| crystal | case | functional | remark | oxygen-17 isotropic hyperfine coupling (HFC) [MHz] | principal ¹⁷O HFCC (smallest in magnitude) [MHz] | principal value of A(¹⁷O) with the second-largest magnitude [MHz] | principal ¹⁷O HFCC (largest in magnitude) [MHz] |
|---|---|---|---|---|---|---|---|
| amorphous In-Ga-Zn oxide (In:Ga:Zn = 1:3:6) | O atom (neighbours Zn at 1.88 Å (which has 3 O), Zn at 1.89 Å (4 O), In at 2.04 Å (5 O); 2.84 Å from the defect) at an O vacancy (charge +1; the missing O was bonded to 4 Zn; nearest metals Zn at 1.8 Å, Zn at 2.1 Å, Zn at 2.7 Å, Zn at 2.8 Å and Ga at 3.5 Å) | HSE06 on r2SCAN geometries | not checked against measurements; a learned potential made the glass; this form is never the stable one in HSE06 | -45.0 | -38.4 | -39.0 | -57.6 |
| amorphous InGaZnO_x (In/Ga/Zn molar ratio 1/4/1) | O atom (neighbours Ga at 1.81 Å (which has 4 O), Zn at 1.92 Å (4 O), Zn at 1.98 Å (5 O); 2.43 Å from the defect) at interstitial H (charge 0; as H on metal; nearest metals Zn at 1.7 Å, Zn at 1.8 Å, Ga at 2.9 Å, Ga at 3.0 Å and In at 3.1 Å) | HSE06 on r2SCAN geometries | a learned potential made the glass; the structure isn't a minimum in HSE06; this form is never the stable one in HSE06 | -32.4 | -11.7 | -11.9 | -73.7 |
| amorphous Ga-Zn oxide (Ga:Zn = 2:1) | O atom (neighbours Ga at 1.85 Å (which has 4 O), Zn at 1.91 Å (4 O), Ga at 1.92 Å (5 O); 2.63 Å from the defect) at an O vacancy (charge +1; the missing O was bonded to 3 Ga; nearest metals Ga at 1.9 Å, Ga at 2.1 Å, Ga at 2.4 Å, Ga at 2.8 Å and Zn at 3.1 Å) | r2SCAN | not checked against measurements; a learned potential made the glass; this form is never the stable one in HSE06 | -41.7 | -28.8 | -29.2 | -67.2 |
| a-InGaZnO4 at a low density of 5.24 g/cm³ | O atom (neighbours In at 2.07 Å (which has 4 O), Ga at 2.07 Å (5 O), Zn at 2.09 Å (4 O), Zn at 2.13 Å (3 O); 2.93 Å from the defect) at an O vacancy (charge +1; the missing O was bonded to 1 In and 2 Zn; nearest metals Zn at 1.7 Å, In at 2.2 Å, Zn at 2.3 Å, Zn at 3.7 Å and In at 4.0 Å) | HSE06 on r2SCAN geometries | not checked against measurements; a learned potential made the glass; this form is never the stable one in HSE06 | -28.1 | -20.6 | -20.8 | -42.9 |